Simulation summary

r²SCAN+rVV10 gives the (110) face of triclinic K₂ZnN₄H₈ (P-1) a surface formation energy of 0.20 J/m^2.

r²SCAN predicts that the (110) face of orthorhombic USr₃N₄ (Fmm2) has a surface formation energy of 1.33 J/m^2.

r²SCAN gives the (011) face of orthorhombic SnTi₂CaO₆ (Amm2) (remark: may be polar) a surface formation energy of 1.08 J/m^2.

r²SCAN predicts that the (111) face of monoclinic Ba₂P₇Cl (P2₁/m) has a surface formation energy of 0.28 J/m^2.